With DD-r²SCANH, we obtain for Ge incorporated on the Bi sublattice in monoclinic Bi2SSe2 in C2/m (1 out of 14) (remark: doubtful: a hybrid seldom loses a moment, so this one has probably kept a false state from its start) a total magnetization of the cell of 0.000 Bohr magnetons and a largest on-site spin moment of 0.000 Bohr magnetons.